Computed values

formula; space group; case; theory; remark; result
Li2CdSnS4; I-42m; -; DFT (LDA); -; mh* (harmonic average over directions) 0.529 mₑ
Sc2H2ClBr3; P3m1; -; rev-vdW-DF2; -; CBM effective mass 1.75 mₑ
Na3Cu3As2Se2S6; P1; on the lattice of Na3Cu3P2Se2S6; DFT (PBEsol); -; CBM effective mass 0.26 mₑ
PbMgSeTe; Pmn2_1; -; LMBJ; -; mh* (harmonic average over directions) 0.982 mₑ
MgSnN2O8; C2/m; -; DFT (r2SCAN); doubtful; mh* (harmonic average over directions) 1.851 mₑ
C4H4Br2HgN2; C2/c; -; HSE06+D3(BJ); -; bulk elastic modulus 14 GPa
Pb2H7NS; Cc; -; evGW0@r2SCAN; -; computed band-gap energy 2.73 eV
NiTaNb2W4; C2/m; -; DFT (r2SCAN); -; formation energy from the elements 0.07 eV atom⁻¹
Pt2Cu3; R-3m; -; PET-OMat-S (machine-learned potential); -; atomic volume 13.6 A^3/atom
HfVMo2N4; P3m1; -1% biaxial strain in the (0001) plane; DFT (PBEsol); doubtful: the average over energy may be far from the value at the Fermi level itself, and can even change the other way; D(E) averaged from about 0.2 eV below to about 0.2 eV above EF 0.436 states/eV per atom
Ti3NbN2; Imma; -; DFT (r2SCAN); -; atomic volume 12.7 A^3/atom
MnFe2Co2; Fmm2; -; DFT (PBEsol); -; "D(E) averaged from about 0.2 eV below to about 0.2 eV above EF 1.252 states/eV per atom; spin polarization P close to the Fermi level -4.36 %; max. atomic spin moment ms 2.575 Bohr magnetons"
fcc Ar; -; -; r2SCAN+D3(BJ); -; E − E_hcp 0.00 meV per atom
Ta5Ga6; Cmmm; -; DFT (PBEsol); -; atomic volume 16.1 A^3/atom
CaIn2BaCl6; R3; on the lattice of CaIn2PbCl6; AM05; -; mh* (harmonic average over directions) 3.140 mₑ
Ba2ZrPdO6; Fm-3m; -; DFT (PBEsol); doubtful; static dielectric constant κ 23.7